Computed values

- MoN2OSr (P1): hybrid DFT (HSE06) calculated smallest direct gap 1.75 eV, calculated SOC-corrected band gap 1.74 eV
- AgF6Sb (Fm-3m): hybrid DFT (HSE06) calculated smallest direct gap 3.56 eV, calculated SOC-corrected band gap 3.48 eV, calculated smallest direct gap including spin–orbit coupling (SOC) 3.48 eV
- I6InNp (C2): hybrid DFT (HSE06) calculated smallest direct gap 2.06 eV
- K2ScHCl6 (C2/m): hybrid DFT (HSE06) calculated smallest direct gap 5.38 eV, calculated SOC-corrected band gap 5.37 eV
- CsEuO12P4 (P21/c): DFT (r2SCAN) calculated smallest direct gap 0.72 eV
- K4Ni(N3)6·2H2O (P-1): DFT (r2SCAN) calculated smallest direct gap 2.37 eV
- CaCl6InV (P312): hybrid DFT (HSE06) calculated smallest direct gap 1.80 eV
- ordered MgI0.5Cl1.5 (P-3m1): hybrid DFT (HSE06) calculated smallest direct gap 5.80 eV, calculated SOC-corrected band gap 5.48 eV, calculated smallest direct gap including spin–orbit coupling (SOC) 5.54 eV
- Zn2(HPO3)2·5H2O (P-1): hybrid DFT (HSE06) calculated smallest direct gap 7.11 eV, calculated SOC-corrected band gap 7.07 eV
- Cl6Cs2Se (Fm-3m): GW (G0W0@r²SCAN) calculated smallest direct gap 4.55 eV, QP weight at the VBM 0.77, quasiparticle renormalization factor Z at the CBM 0.80, calculated SOC-corrected band gap 4.28 eV, calculated smallest direct gap including spin–orbit coupling (SOC) 4.53 eV
- Tl2MnUCl8 (P2/m): hybrid DFT (HSE06) calculated smallest direct gap 2.70 eV
- C4H7N3O4S (P21/c): hybrid DFT (HSE06) calculated smallest direct gap 4.18 eV, calculated SOC-corrected band gap 4.05 eV